Simulation summary

- monolayer PbGeTe2 in the SnS structure, Ge and Te on top, Pb and Te at the bottom, coherent switching, fixed cell: DFT-r2SCAN (remark: not checked against measurements) switching barrier Eb 123.04 meV per 4-atom cell